Simulation summary

| Crystal | Case | Theory | Remark | Result |
|---|---|---|---|---|
| monoclinic Hf0.5Zr0.5O2, space group P21/c, with C substituted on 3.12% of the cation sublattice | σ = 0, single SQS configuration, Zr16Hf15CO64 | GGA-PBEsol | not checked against measurements | ΔE relative to the polar Pca2_1 phase -57.5 meV per formula unit |
| amorphous indium-zinc oxide (2:1 In:Zn) | In atom (bonded to 6 O at 2.11 to 2.27 Å), defect-free, melt-quenched sample 1 | r²SCAN | such values missed their lab check, which had only other elements; a learned potential made the glass | ¹¹⁵In quadrupolar coupling constant C_Q 191 MHz; quadrupolar asymmetry 0.58 |
| adsorbate-free (100) surface of Si0.5Ge0.5 with p(2×2)-ordered tilted dimers | I atom (bonded to Si of the surface) of reacted SiH2I2 (split into H2ISi (on Ge and Si) and I (on Si)), coverage 0.82 × 10¹⁴ cm⁻² | r2SCAN+rVV10 | one random arrangement of the alloy; other products may be lower | length of the I-Si bond to the substrate 2.49 angstrom; height h above the top non-H atom of the adsorbate-free slab 1.8 angstrom |
| amorphous SiO2 with 4.1×10¹⁴ OH/cm² | tricarbonyl(2,3-dimethylbutadiene)ruthenium adsorbed on a full inhibitor layer of butylphosphonic acid (bound by BuPO3H2 + OH* → PC4H10O3* + H2O; 3.4 per nm²), less one molecule per cell,, 1.45 nm² of surface per supercell | optB88-vdW//r2SCAN+rVV10 | not checked against measurements; one patch of a glass that a learned potential made; the slab has a lower form | non-dissociative adsorption energy (negative if bound) -1.16 eV |